DFT results

the gas-phase dissociative electron attachment e⁻ + GeMeBr → GeMe + Br⁻ was studied in CCSD(T)//ωB97X-D3(BJ) (remark: not checked against measurements), where its thermochemical onset at 0 K equals 0.27 eV.

gaseous SnH3(CF3) (name: trihydrido(trifluoromethyl)tin) was studied in binary-encounter-Bethe (BEB) theory on Hartree-Fock orbitals with an ωB97M-V threshold (remark: not checked against measurements), where its electron-impact total ionization cross section (TICS) at 12 eV equals 0.0548 Å², its electron-impact total ionization cross section (TICS) at 15 eV equals 0.704 Å², its electron-impact total ionization cross section (TICS) at 20 eV equals 2.14 Å², its electron-impact total ionization cross section (TICS) at 30 eV equals 4.96 Å², its electron-impact total ionization cross section (TICS) at 50 eV equals 7.58 Å² and its electron-impact total ionization cross section (TICS) at 70 eV equals 8.42 Å².

Within r2SCAN, Al interstitial in amorphous SiOCN with an H content of 11% (net charge +2, Fermi energy at midgap, cell average over ground-state sites) (remark: not checked against measurements; the glass is a bond-switching model; charge or spin leaves the guest in some cells) is found to have a solution energy relative to bulk Al of 2.85 eV and an E_sol vs. isolated Al atom of -0.73 eV.

the HCl-mediated splitting of the Ti–O bond in the Ti(OH)3-OSi(OH)3 cluster model of titanium silicate in aqueous media (3 extra explicit H2O, [preassociated etchant] = 1 M, via initial coordination of the entering group to the metal) was studied in ωB97M-V/SMD//B3LYP-D4 (remark: this method missed its lab check; includes the metal's uptake of water; the metal may hold too few waters; forms with a further bridge, which can be much lower, were left out), where its electronic energy of the pre-reaction complex with respect to the separated reactants equals -95.4 kJ mol⁻¹, its ΔE_elec of TS1 (Ti-Cl formation) vs. separated reactants equals -82.5 kJ mol⁻¹, its ΔE_el(INT1, bond intact, new non-aqua ligand on the metal) vs. separated reactants equals -105.9 kJ mol⁻¹, its electronic energy change from the isolated reactants to transition state 2 (hydrogen transfer) equals -56.2 kJ mol⁻¹, its relative electronic energy of intermediate 2 with the bond uncleaved and a new ligand other than water at the metal center (separated reactants = 0) equals -65.4 kJ mol⁻¹ and its electronic energy of the third transition state (Ti–O bond breaking) with respect to the separated reactants equals -49.3 kJ mol⁻¹.

Within PBEsol, monoclinic P21/c HfO2 co-doped with Gd (6.25%) and Ta (6.25%) on the cation sublattice (fully relaxed, single Hf28Gd2Ta2O64 SQS) (remark: not checked against measurements) is found to have a min(a_pc, b_pc, c_pc) of 5.112 Å, an intermediate pseudocubic lattice constant of 5.193 Å and a largest pseudocubic lattice parameter of 5.282 Å.

Gallium diffusion via vacancies in TiSi2 (Fddd, orthorhombic) (Si-substitutional, in a pair with V_Si, axes chosen so that c > b > a, rich limits at Δμ_i = 0 or zero vacancy formation energy, whichever is reached first, without other compounds) was studied in optB86b-vdW on r²SCAN geometries (remark: the same calculation in r2SCAN missed its lab check; diffusion in real samples may be far faster), where its activation energy for diffusion including vacancy formation in the titanium-rich limit equals 2.21 eV and its activation energy for diffusion including vacancy formation in the silicon-rich limit equals 3.03 eV.

Li2AgSn (F-43m, cubic) (DFT-r2SCAN optimised crystal structure) was studied in r²SCAN + SOC + Boltzmann transport with a constant mean free path (remark: the same calculation in r2SCAN missed its lab check), where its ordinary Hall coefficient R_0 in the weak-field limit at 295 K (negative for electron-like carriers) equals 2.49 ×10⁻¹⁰ m³/C.

a free-standing GeO2(100) thin film (rutile, P42/mnm, 4 cation layers) (nothing adsorbed on either face) was studied in r²SCAN+rVV10 (remark: not checked against measurements; the k-mesh can miss a band edge), where its ionization energy averaged over both surfaces equals 8.86 eV, its electron affinity E_vac − E_C (avg. of both sides) equals 5.91 eV and its calculated band gap E_g (counting any surface states) equals 3.0 eV.

the reaction 2 Ni(acac)2(g) + SiCl4(g) + 4 H2(g) → Ni2Si(s) + 4 CH3C(O)CHCCH2(g) + 4 HCl(g) + 4 H2O(g) (acac: acetylacetonate) was studied in CCSD(T) with measured sublimation enthalpies and rev-vdW-DF2's formation energy of the solid, where its enthalpy of reaction at 298 K equals 7.69 eV.

LuCd2 (P6/mmm, hexagonal) (DFT-r2SCAN optimised crystal structure) was studied in PBEsol (remark: the lattice has imaginary phonons at 295 K in one or more functionals), where its G/A (ballistic) across (0001) equals 0.831 ×10¹⁵ S/m², its G/A (ballistic) across (10-10) equals 0.589 ×10¹⁵ S/m², its G/A (ballistic) across (11-20) equals 0.606 ×10¹⁵ S/m² and its G/A (ballistic) across (10-11) equals 0.805 ×10¹⁵ S/m².

The etch step CH2F2(g) → CH2F (on 1 Hf and 1 O) + F (on 2 Hf) (CH2F2 breaking its C-F bond) on bare m-HfO2(001) surface (1.06 nm² surface cell) was studied in rev-vdW-DF2//r²SCAN+rVV10 (remark: not checked against measurements; the surface is metastable, as it has a lower form), where its ΔE_ads before reaction (negative if bound) equals -0.61 eV and its reaction energy relative to the separated reactants equals -3.05 eV.

Within DD-PBE0 on HSE06 geometries, the (C_i + O_i) complex in Si (charge +1, spin 1/2, about Cs symmetry, nucleus: C with 3 Si at 1.79 to 1.82 Å, part of the defect and with the most spin) (remark: sensitive to the k-mesh; rough, as it's sensitive to the k-mesh) is found to have a carbon-13 contact hyperfine coupling of 35.1 MHz and a ¹³C anisotropic hyperfine parameter b (A∥ = a + 2b) of 40.2 MHz.

tetragonal BaTiO3 with Fe replacing Ti at the 180° domain wall on (100) (strained to match SrTiO3 in a and b, defect carrying charge -1 at (0.5, 0.5, 0.5) in units of the non-polar parent's lattice vectors, sheet density of one defect per 65 Å² of wall, wall translated with a flat profile) was studied in r²SCAN+rVV10 (remark: not checked against measurements; uncorrected for its images' field, which can attract the wall), where its E_a for the wall step through the defect, easier direction equals 0.169 eV, its E_a for the wall step through the defect, harder direction equals 0.169 eV, its highest overall energy barrier for domain-wall motion past the defect in the easier direction equals 0.306 eV and its E_a for domain-wall motion past the defect (overall, hard direction) equals 0.306 eV.

Within B2GP-PLYP-D3(BJ)//ωB97X-D3(BJ), the gas-phase dissociative electron attachment e⁻ + PCl2(SH) → PCl2 + SH⁻ (remark: not checked against measurements) is found to have a thermochemical onset at 0 K of 0.39 eV.

P-for-Si substitution at the (103)[010] symmetric tilt grain boundary in WSi2 with the C11b structure (lowest-energy site, one solute atom per 1.00 nm²) was studied in r2SCAN, where its distance between the phosphorus solute and its closest tungsten neighbor equals 2.57 Å, its distance between the phosphorus solute and its closest silicon neighbor equals 2.66 Å, its Bader charge of the P solute equals -0.80 e and its Voronoi volume of the P solute equals 13.7 Å³.

Cu_Zr in m-ZrO2 (charge +1, spin 1, about C1 symmetry, nucleus: Cu with 4 O at 1.80 to 1.84 Å, part of the defect, 1.84 Å from the atom with the most spin) was studied in HSE06 (remark: transition-metal guests' couplings missed their lab check; a lower, rearranged state exists), where its copper-63 hyperfine interaction along the principal axis of weakest coupling equals -32.0 MHz, its principal copper-63 hyperfine component of intermediate magnitude equals -51.9 MHz, its principal value of A(⁶³Cu) with the largest magnitude equals -64.8 MHz and its core spin-polarization contribution to A_iso(⁶³Cu) equals -1.76 MHz.

the gas-phase reaction BCl2(OtBu) → BCl(OtBu) + Cl was studied in a collision-limit estimate on CCSD(T)//PBE0-D3(BJ) (remark: not checked against measurements), where its upper-limit estimate of log10(k_∞ / s⁻¹) at T = 200 °C equals -36.2, its upper-limit estimate of log10(k_∞ / s⁻¹) at T = 300 °C equals -26.8 and its upper-limit estimate of log10(k_∞ / s⁻¹) at T = 400 °C equals -20.2.

Within r²SCAN-D4/SMD//B3LYP-D4 with 12 explicit outer waters, the aqueous equilibrium [SiO(OH)3]⁻ + C4H6O5 ⇌ [Si(C4H4O5)(OH)3]⁻ + H2O (ligand, in any protonation state: L-malate) (remark: not checked against measurements, and ωB97M-V/SMD's mean absolute error on binding constants is 1.8 log units) is found to have a log K value for the reaction at 25 °C of 2.8.

Within r²SCAN+rVV10//rev-vdW-DF2, MoH2_ads on molybdenum (321) (remark: the same calculation in rev-vdW-DF2 missed its lab check) is found to have an E_f relative to Mo(s) and H2(g) of -0.99 eV.

Within LAK on r²SCAN geometries, an O atom (bonded to 4 In; 3.08 Å from the defect) at interstitial H (charge +1; as a hydroxyl; nearest metals In at 2.6 Å, In at 2.6 Å, Ga at 2.8 Å, In at 2.8 Å and In at 3.2 Å) in amorphous In-Ga oxide (In:Ga = 3:1) (remark: such values missed their lab check; a learned potential made the glass; includes a lasting rearrangement of the glass) is found to have a ¹⁷O C_Q of -2.19 MHz.

Within rev-vdW-DF2, the elementary step CF2C(O)CCO* + * → CFC(O)CCO* + F* on Cu(111) is found to have a C-F bond length in the transition state (breaking bond) of 2.15 Å, a ν_imag of the transition state (magnitude, slab frozen) of 198 cm⁻¹, a total net Bader charge of the adsorbed species in the TS geometry of -1.09 e and a ZPVE correction to the forward barrier height of -0.05 eV.

adsorbed Al(C5H7O2)Cl2 on the mixed Al–Rh-terminated (110) facet of RhAl (acac: acetylacetonate) was studied in optB88-vdW//rev-vdW-DF2 (remark: the same calculation in rev-vdW-DF2 missed its lab check on binding energies), where its ΔG of adsorption at 200 °C and a pressure of 10 Pa, harmonic adsorbate model equals -0.06 eV, its ΔG of adsorption at 300 °C and a pressure of 10 Pa, harmonic adsorbate model equals 0.27 eV and its ΔG of adsorption at 400 °C and a pressure of 10 Pa, harmonic adsorbate model equals 0.60 eV.

Within transition-state theory on rev-vdW-DF2//r²SCAN+rVV10, the reaction RuO4 → RuO4* (between the inhibitors) at a full inhibitor layer of CF3COOH (bound by CF3COOH → C2O2F3* + ½ H2; 6.3 per nm²), less one molecule per cell, on bare Ru(0001) surface (1.57 nm² supercell, gas pressure 10 Pa) (remark: not checked against measurements; from a constrained structure, not a true saddle; the inhibitors move aside, over an unknown barrier; the top may be a constrained point on the way into the layer; with estimated vibrations) is found to have a log10 of the first-order rate constant for reaction of the adsorbed species, in s⁻¹, at 250 °C of 1.4.

Within transition-state theory on rev-vdW-DF2//r²SCAN+rVV10, the reaction MoOCl4 → MoOCl3* + Cl* on bare WC(0001), ending in W (0.88 nm² cell, gas at 10 Pa) (remark: this method missed its lab check on sticking probabilities; an upper limit; no saddle was found) is found to have a decadic logarithm of the reaction probability per incident molecule at 250 °C of 0.0.